Simulation summary

Calculations on Sc$_{5}$SiTe$_{5}$ (C2/m) with BEEF-vdW (remark: doubtful: it includes the strain energy of another functional's geometry) yield an enthalpy of formation of -1.09 eV/atom.
With MACE-MPA-0 (machine-learned potential), we obtain for Tl2SeCl2Br4 (I4/m) an enthalpy of formation of -0.70 eV/atom.
Calculations on MnMoP$_{2}$ (P6$_{3}$/mmc) with DFT (r2SCAN) (remark: doubtful) yield an enthalpy of formation of -0.63 eV/atom.
With r2SCAN+SOC, we obtain for Ca$_{5}$Sr$_{3}$ (R$\bar{3}$m) an enthalpy of formation of 0.02 eV/atom.
With DFT (r2SCAN), we obtain for Al$_{2}$As$_{5}$Ga$_{3}$InP (R3) an enthalpy of formation of -0.49 eV/atom.
With PET-OMAD-S (machine-learned potential), we obtain for Ge$_{2}$Sn$_{3}$ (Imm2) an enthalpy of formation of 0.04 eV/atom.
Calculations on Rh$_{2}$RuZr$_{3}$ (P$\bar{3}$m1) with hybrid DFT (HSE06) (remark: doubtful: it includes the strain energy of another functional's geometry) yield an enthalpy of formation of -0.88 eV/atom.
With MACE-MPA-0 (machine-learned potential), we obtain for Cd$_{3}$HgO$_{4}$ (Pmmm) (remark: doubtful: it includes the strain energy of another functional's geometry) an enthalpy of formation of -0.91 eV/atom.
With r2SCAN+rVV10, we obtain for BiKSSe (R3m) an enthalpy of formation of -0.96 eV/atom.
Calculations on Ag3BrI2 (Imm2) with DFT (PBEsol) yield an enthalpy of formation of -0.36 eV/atom.
Calculations on SiTaTe (P4/nmm) with DFT-LDA (remark: doubtful: it includes the strain energy of another functional's geometry) yield an enthalpy of formation of -0.43 eV/atom.
Calculations on Mg$_{3}$SSe$_{2}$ (Cc) with DFT (PBEsol) yield an enthalpy of formation of -1.28 eV/atom.
With hybrid DFT (HSE06), we obtain for AlHf$_{5}$Pb$_{2}$ (I4/mcm) (remark: doubtful: it includes the strain energy of another functional's geometry) an enthalpy of formation of -0.26 eV/atom.
Calculations on HgSe$_{2}$Tl$_{2}$ (Pbam) with N12 yield an enthalpy of formation of -0.22 eV/atom.
Calculations on BaAg4Sb2 (P42/mnm) with DFT (r2SCAN) yield an enthalpy of formation of -0.37 eV/atom.
Calculations on N$_{2}$Ti$_{3}$Zr (Amm2) with DFT (PBEsol) yield an enthalpy of formation of -1.41 eV/atom.
Calculations on Hg$_{4}$S$_{3}$Se (Pm) with r2SCAN+D3(BJ) yield an enthalpy of formation of -0.23 eV/atom.
With SCAN+rVV10, we obtain for Al2B4SbPAs4 (Cm) an enthalpy of formation of -0.03 eV/atom.
Calculations on Co$_{2}$NiPd$_{2}$Pt$_{7}$ (I4mm) with hybrid DFT (HSE06) (remark: doubtful: it includes the strain energy of another functional's geometry) yield an enthalpy of formation of -0.27 eV/atom.
With SevenNet-0 (machine-learned potential), we obtain for Be2Ge2PAs3 (C2) an enthalpy of formation of -0.24 eV/atom.
Calculations on Sr6Te4SSe (C2/m) with DFT-LDA (remark: doubtful: it includes the strain energy of another functional's geometry) yield an enthalpy of formation of -1.99 eV/atom.
With DFT-LDA, we obtain for AlBaCaO$_{6}$Ru (F$\bar{4}$3m) (remark: not the ground state; doubtful) an enthalpy of formation of -2.64 eV/atom.
Calculations on a two-dimensional crystal of BiGaSnTe (R3m) (1 layer) with HSE06+D3(BJ) (remark: doubtful: it includes the strain energy of another functional's geometry) yield an enthalpy of formation of 0.03 eV/atom.
Calculations on CdHgMg$_{2}$Te$_{4}$ (I$\bar{4}$) with DFT (r2SCAN) yield an enthalpy of formation of -0.71 eV/atom.